DFT results

Compound, Symmetry, System, Functional, Energy of substitution [eV]
AgHg2AlS4, "I-42m, tetragonal", "substitutional cadmium impurity at the silver site (CdAg), 1 out of 5", BLYP, -0.33